With DFT (PBEsol), we obtain for PtSeSr₂ [P4/mmm] a lowest zone-center optical phonon frequency (negative if imaginary) of 42.00 cm-1.

Calculations on AlCo₂IrPt₂ [P4mm] with LDA+SOC yield a total magnetic moment per atom of 0.57 Bohr magnetons per atom.

Calculations on scheelite-type zirconium orthogermanate with DFT-LDA yield an E_form of -2.96 eV atom⁻¹.

With r2SCAN meta-GGA, we obtain for Ge₂Pd₂Si [Cm] a lowest zone-center optical phonon frequency (negative if imaginary) of 52.36 cm-1.

Calculations on Hg₃MgS₂Te₂ [Amm2] with DFT (PBEsol) yield a bulk modulus of 48 GPa.

Calculations on Rh2AgSn [Fm-3m] with SCAN yield an E_form of -0.22 eV atom⁻¹.

Calculations on IrMn₇ [I4/mmm] with DFT (PBEsol) (remark: doubtful) yield a bulk modulus of 196 GPa.

With PET-MAD-S 1.6+D3(BJ) (machine-learned potential), we obtain for At₄Cl₃FMg₄ [I4̄2m] a lowest zone-center optical phonon frequency (negative if imaginary) of -103.0 cm-1.